First-principles data

We ran rev-vdW-DF2//r2SCAN+rVV10 on the reaction Si2H6(g) + H* → SiH3* + SiH4(g) (exchange with a surface group; the molecule's Si atom gives one of its own H atoms to the leaving group, and takes the surface's) at a surface Si atom on H-covered Si(001)-2×1, strained by −1.5% in its plane (2.29 nm² cell) (remark: not checked against measurements) and found that its adsorption energy before reaction (negative if bound) is -0.33 eV, its reaction energy (from the separated reactants to the separated products) is -0.32 eV, its reaction energy (from the separated reactants to the adsorbed products, before desorption) is -0.46 eV and its desorption energy of the gaseous product is 0.14 eV.

We ran r2SCAN+rVV10 on the ligand transfer F* + SiCl4 → Cl* + SiFCl3, which hands Cl to a top Ga atom (originally bonded to 3 F and 2 O; already with 1 Cl in place of as many F) on fluorinated beta-Ga₂O₃(010), 11.6 F/nm² (1.37 nm² surface cell) (remark: not checked against measurements; the surface is metastable, as it has a lower form) and found that its adsorption energy before reaction (negative if bound) is -0.68 eV, its reaction energy (from the separated reactants to the separated products) is -0.54 eV, its reaction energy (from the separated reactants to the adsorbed products, before desorption) is -1.18 eV and its desorption energy of the gaseous product is 0.64 eV.

When the etch step *Al + *OH + HCl(g) → *Al-Cl + H2O(g) (HCl turning OH into H2O; once the site has reacted with 1 HCl) on bare α-Al2O3(0001) (1.37 nm² cell) is calculated with RPBE//r2SCAN+rVV10 (remark: not checked against measurements), the adsorption energy before reaction (negative if bound) is -0.44 eV, the reaction energy (from the separated reactants to the separated products) is -0.17 eV, the reaction energy (from the separated reactants to the adsorbed products, before desorption) is -0.81 eV and the desorption energy of the gaseous product is 0.64 eV.

When the etch step (*N)3SiF + HF(g) → (*N)2SiF2 + *NH (HF breaking the Si-N back bond) on amorphous Si₃N₄ surface terminated with 4.3 NH₂ and 4.3 NH per nm² (attack on the 1.75 Å bond of the Si with pre-reaction bonds to F (1.61 Å) and N (1.74, 1.74, 1.75 Å), in a cell of 1.16 nm²) is calculated with RPBE//r2SCAN+rVV10 (remark: not checked against measurements; one patch of a glass that a learned potential made; one site of one small amorphous model; the surface is metastable, as it has a lower form), the adsorption energy before reaction (negative if bound) is -0.28 eV and the reaction energy (from the separated reactants to the product, at the best site found) is -0.58 eV.

When the etch step (*O)3Si(OH) + HF(g) → (*O)3SiF + H2O(g) (HF replacing OH) on a-SiO₂ with 4.1 OH/nm² (initial d(Si–O) = 1.60, 1.63, 1.64, 1.64 Å at one Si site, 1.45 nm² supercell) is calculated with ωB97M-V//r2SCAN+rVV10 (remark: not checked against measurements; one patch of a glass that a learned potential made; one site of one small amorphous model; the surface is metastable, as it has a lower form), the adsorption energy before reaction (negative if bound) is -0.49 eV, the reaction energy (from the separated reactants to the separated products) is -0.23 eV, the reaction energy (from the separated reactants to the separated products, at the best site found) is -0.29 eV, the reaction energy (from the separated reactants to the adsorbed products, before desorption) is -0.56 eV and the desorption energy of the gaseous product is 0.33 eV.

We ran HSE06-D3(BJ)//r2SCAN+rVV10 on the reaction O-Hf(NEtMe)3* + O3 → O-Hf(NEtMe)2(NMeCHMe-OOOH)* (oxidant's insertion; following O-H* + Hf(NEtMe)4 → O-Hf(NEtMe)3* + HNEtMe; the grafted Hf is bonded to two O of the surface) on hydroxylated monoclinic HfO2(-111), with 2.3 terminal OH and 2.3 bridging OH per nm² (1.31 nm² cell) (remark: not checked against measurements; an electron probably moves on adsorption; its electronic state is in doubt; other bonds change too; the surface has already gained unpaired spins) and found that its adsorption energy before reaction (negative if bound) is -1.33 eV.

We ran rev-vdW-DF2//r2SCAN+rVV10 on the reaction GeH4(g) → GeH3* + H* (dissociative adsorption) at two neighbouring rebonded atoms at a step's foot (bare Ge and bare Ge) on otherwise H-passivated Si(001)-2×1 surface with rebonded SB steps (4.73 nm² surface cell) (remark: not checked against measurements) and found that its adsorption energy before reaction (negative if bound) is -0.45 eV and its reaction energy (from the separated reactants to the product) is -1.97 eV.

When the reaction AlCl3(g) + H* → AlCl2* + HCl(g) (exchange with a surface group; the molecule's Cl atom bonds to the surface group's H atom, and the rest of the molecule stays on the surface) at a surface Ga atom on GaN(0001) with adsorbed H (fractional H surface coverage 0.75, slab supercell with 1.05 nm² surface area per side) is calculated with HSE06-D3(BJ)//r2SCAN+rVV10 (remark: not checked against measurements), the adsorption energy before reaction (negative if bound) is -1.84 eV, the reaction energy (from the separated reactants to the separated products) is -0.27 eV, the reaction energy (from the separated reactants to the adsorbed products, before desorption) is -1.03 eV and the desorption energy of the gaseous product is 0.76 eV.

We ran rev-vdW-DF2//r2SCAN+rVV10 on the etch step *W + *OH + HF(g) → *W-F + H2O(g) (HF turning OH into H2O; once the site has reacted with 1 HF) on W(110), with half a layer of O in threefold hollows (2×1) (1.13 nm² surface cell) (remark: not checked against measurements) and found that its adsorption energy before reaction (negative if bound) is -0.56 eV, its reaction energy (from the separated reactants to the separated products) is 0.38 eV, its reaction energy (from the separated reactants to the separated products, at the best site found) is 0.26 eV and its reaction energy (from the separated reactants to the adsorbed products, before desorption) is -0.61 eV.

When the etch step (*Ge)2GeF2 + HF(g) → (*Ge)GeF3 + *GeH (HF breaking the Ge-Ge back bond; once the site has reacted with 1 HF) on Ge(111), with one H on each top Ge atom (1.25 nm² cell) is calculated with r2SCAN+rVV10 (remark: not checked against measurements), the adsorption energy before reaction (negative if bound) is -0.44 eV and the reaction energy (from the separated reactants to the product) is -0.10 eV.

When the reaction NH2(g) + H* → NH3(g) (abstraction by a radical) at a surface Si atom on hydrogen-covered (0001) surface of 4H-SiC (0.98 nm² supercell) is calculated with HSE06-D3(BJ)//r2SCAN+rVV10 with a CCSD(T) cluster correction (remark: not checked against measurements), the adsorption energy before reaction (negative if bound) is -0.09 eV, the reaction energy (from the separated reactants to the separated products) is -0.77 eV, the reaction energy (from the separated reactants to the adsorbed products, before desorption) is -0.88 eV and the desorption energy of the gaseous product is 0.10 eV.

When the reaction Ge2H6(g) → GeH3* + GeH3* (dissociative adsorption) at the two atoms of one dimer (bare Si and bare Si) on Si(001) 2×1 surface, H-terminated away from the reaction site, with one As atom in the nearest top-layer site of the same kind not bonded to the reaction site (As without H, 2.36 nm² supercell) is calculated with HSE06-D3(BJ)//r2SCAN+rVV10 (remark: not checked against measurements), the adsorption energy before reaction (negative if bound) is -0.74 eV and the reaction energy (from the separated reactants to the product) is -2.90 eV.